Simulation summary

hydroxylated α-cristobalite SiO2(101) (single silanols, 4.9 OH/nm²), band of the Si-O stretch of OH bonded to Si (mixed with the bend of OH bonded to Si; motion of the slab's own bonds; the lower in wavenumber of 2 such; 2 modes per cell) at the reacting site before the step O-MoOCl3* + NH3 → O-MoOCl2(NH2)* + HCl (earlier: MoOCl4 binds at O-H and loses Cl as HCl), in-plane cell area of 1.6 nm²; PBEsol (remark: not checked against measurements; less sure, as it couples to atoms that were held; rough, from few k-points); IR intensity per cell summed over both in-plane directions: 820 km/mol